| Compound | Space group | System | Functional | Remark | Result |
|---|---|---|---|---|---|
| h-BN | P63/mmc | Al on B's site next to N on B's site, at the measured lattice, charge +1, spin 1/2, about C1 symmetry, nucleus: N with 1 N at 1.40 Å and 2 B at 1.47 to 1.52 Å, 1.4 Å from the atom with the most spin | r2SCAN on HSE06 geometries | in a test radical the isotropic part was over 25% off the all-electron value | ¹⁴N isotropic hyperfine coupling constant 2.56 MHz; axial part b of the ¹⁴N hyperfine interaction (A∥ = a_iso + 2b) 5.63 MHz |
| layered hexagonal AlN co-doped with 8.33 cat% Ca and 8.33 cat% Ti, held flat | - | clamped to the wurtzite phase's (0001) plane at -1% biaxial strain, one quasi-random Al40Ca4Ti4N48 cell | r2SCAN+rVV10 | - | cell volume normalized per cation site 19.43 Å³; c/a axial ratio 1.438; mean in-plane stress (tensile positive) -36.9 GPa |
| tetragonal (P42/nmc) Hf0.5Zr0.5O2 with K on 6.25% of the cation sites and compensating vacancies on 4.69% of the O sites | - | stress-free, one quasi-random Hf15Zr15K2O61 cell | r2SCAN+rVV10 | the tetragonal cell is distorted, and is tetragonal only on average | ECN of K 6.9; mean bond distance of K to its bonded neighbours 2.569 Å; ECN of Hf 6.5; mean bond distance of Hf to its bonded neighbours 2.126 Å; ECN of Zr 6.6; mean bond distance of Zr to its bonded neighbours 2.145 Å |
| (101) surface of α-cristobalite SiO2 with 4.9 Q³ silanols/nm² | - | band of the antisymmetric Si-O stretch of O bonded to two Si (one mode per cell) at the reacting site after the step O-H* + SiMe3(NMe2) → O-SiMe3* + HNMe2, 1.6 nm² cell | rev-vdW-DF2 | not checked against measurements; the product may have lower forms | IR band intensity per simulation cell (electric field along the surface normal) 310 km/mol |
| wurtzite GaN | P63mc | In on Ga's site next to a vacancy of Ga, net spin 3 μB at charge 0 and 2 μB at charge -1 | r2SCAN meta-GGA | the spin is unsure; such energies were too low in their lab check | E_em^vert (e⁻ capture, initial q = 0) 1.05 eV; vertical absorption energy for exciting an electron from the defect at charge -1 to the conduction band 1.85 eV; vertical photoluminescence energy for hole capture at charge -1 0.52 eV; vertical photoionization energy for hole emission from charge state 0 1.32 eV |
| surface step dmap* + HCOOH* → Hdmap* + HCOO* over the (111) facet of Cu | - | Hdmap: 1-dimethylamino-2-propanol, dmap: 1-dimethylamino-2-propoxide | harmonic transition-state theory on r2SCAN+rVV10//rev-vdW-DF2 | the same calculation in rev-vdW-DF2 missed its lab check on barriers; no saddle, as the path falls straight to the products | log10 k_fwd (s⁻¹ per site, unit coverages) at 200 °C 11.9; log10 k_fwd (s⁻¹ per site, unit coverages) at 300 °C 12.0; log10 k_fwd (s⁻¹ per site, unit coverages) at 400 °C 12.0; log₁₀(k_−1/s⁻¹), reverse step, per site with θ = 1 for each reacting adsorbate, T = 300 °C 11.7 |
| Al2O3 on the As-terminated In0.5Ga0.5As(001) surface | - | As atom (bonded to 1 H at 1.50 Å, 1 Al at 2.45 Å, 1 Ga at 2.52 Å and 1 In at 2.65 Å; bonded to the added H; 1.4 Å into the In0.5Ga0.5As from the interface) at a regular As-As bond with added 2 H (charge 0; 1.2 Å into the In0.5Ga0.5As from the interface) in a stack | HSE06 hybrid DFT | one small model of the interface; the alloy is an ordered stand-in; atoms move off their sites | ground-state intrinsic atomic orbital (IAO) charge on the arsenic atom -0.14 e |
| single B adatom on clean tetragonal W2N(001) (β-Mo2N structure) | - | - | r2SCAN+rVV10 | this method missed its lab check on barriers; the adatom is metastable, as it's lower once it enters or rearranges the surface; it may sink or react before it hops; the slab's magnetism may be an artefact; the surface is metastable, as it has a lower form | E_a for hopping along the fast-diffusion direction 2.339 eV |